NbW2Pt2Al4 [C222, #21], P = 4 GPa by DFT (LDA) (remark: doubtful: the average over energy may be far from the value at the Fermi level itself, and can even change the other way) => mean density of states in a window of roughly ±0.2 eV centred on E_F 0.704 states/eV per atom
HfZr2N [Immm], -1.5% biaxial strain in the (001) plane by DFT-r2SCAN => average volume per atom 17.7 A^3/atom
CsPbBr3 (cesium lead bromide) [Cmcm, #63] by N12 => calculated band gap E_g 2.87 eV
YScO3 [Pnma], -3% uniaxial strain along [001], other dimensions held by PET-OMAD-S (machine-learned potential) => energy difference ΔE with respect to the unstrained lattice 9.874 meV atom⁻¹, applied uniaxial stress (σ > 0 for tension) -8.876 GPa